DFT results

With GGA-PBEsol, we obtain for ordered GdCoSi$_{2.5}$Ge$_{0.5}$ (Amm2, No. 38) a DOS near E$_F$ (about ±0.4 eV) of 0.373 states/eV per atom, a spin polarization P close to the Fermi level of -16.10 %, a shear modulus (VRH average) of 75.48 GPa, a Hill Young's modulus E$_H$ of 189.3 GPa, a Γ-point frequency of the computational cell's topmost phonon branch of 435.4 cm⁻¹ and a maximum local spin moment of 6.921 Bohr magnetons.
Calculations on TiS (P63/mmc) (-1.2% uniaxial strain along [1-100]) with vdW-DF2 yield a DOS near E$_F$ (about ±0.2 eV) of 0.826 states/eV per atom, a mean magnitude of the group velocity on the Fermi surface of 2.350 10⁵ m/s, a total energy per atom referenced to zero strain of 0.684 meV atom⁻¹ and a uniaxial stress (tension positive) of -1.296 GPa.
With PBEsol+U+SOC, we obtain for Gd$_3$RbTl$_2$S$_6$ (C2/m, No. 12) a magnetization M of 1.74 μB per atom.
With GGA-PBEsol, we obtain for ordered Mg$_{0.25}$Cd$_{0.5}$Zn$_{0.25}$Se (Pm, No. 6) a hole conductivity effective mass (directional harmonic mean) of 0.293 m₀, a shear modulus (VRH average) of 16.87 GPa, a Hill Young's modulus E$_H$ of 45.73 GPa, a Poisson's ratio ν$_H$ in the Hill approximation of 0.356 and a v$_L$ (polycrystal) of 3.879 km s⁻¹.
Calculations on Ca2HfZrSb4 (P2/m) with PET-OMat-S (machine-learned potential) yield a formation energy from the elements of -0.75 eV per atom.
Calculations on Ni3In2Sn (R32) with r²SCAN+rVV10 yield a DOS near E$_F$ (about ±0.4 eV) of 0.471 states/eV per atom.
Calculations on NiSn (P6$_3$/mmc, No. 194) (-1.5% uniaxial strain along [0001]) with DFT-LDA yield a DOS near E$_F$ (about ±0.2 eV) of 0.488 states/eV per atom, a mean magnitude of the group velocity on the Fermi surface of 7.454 10⁵ m/s, a total energy per atom referenced to zero strain of 1.744 meV atom⁻¹ and a uniaxial stress (tension positive) of -2.296 GPa.
Calculations on Hf2ZrSe5Te (Cm) with rVV10 yield a formation energy from the elements of -1.20 eV per atom.
With GGA-PBEsol, we obtain for AlGa$_2$PO$_7$ (Cm, No. 8) (remark: without LO-TO splitting) a highest Γ-point phonon frequency of 1137 cm⁻¹.
With PET-OMat-S (machine-learned potential), we obtain for WRuRhPt (Pmmm, No. 47) a formation energy from the elements of -0.20 eV per atom.
Calculations on MgZnSe2 (P-4m2) (+2.25% biaxial strain in the (001) plane) with r2SCAN meta-GGA yield a calculated smallest direct gap of 2.250 eV.
Calculations on MgYScPt$_2$ (I$\bar{4}$m2, No. 119) (+1% biaxial strain in the (001) plane) with HSE06 hybrid DFT (remark: without LO-TO splitting) yield a highest Γ-point phonon frequency of 338 cm⁻¹.
With optB88-vdW, we obtain for MgRuGa (Pmmm) a formation energy from the elements of -0.25 eV per atom.
Calculations on NiZrO$_3$ (R$\bar{3}$, No. 148) (+1.5% biaxial strain in the (10-10) plane) with DFT-LDA yield a maximum local spin moment of 1.515 Bohr magnetons.
With PET-MAD-S 1.6 (machine-learned potential), we obtain for Au$_4$Ca$_4$BiSb$_3$ (P$\bar{4}$3m, No. 215) a formation energy from the elements of -0.88 eV per atom.
With GGA-PBEsol, we obtain for In$_2$Te$_3$ (I4$_1$md, No. 109) a min. optical phonon freq. at Γ (imag. as negative) of 20.81 cm⁻¹.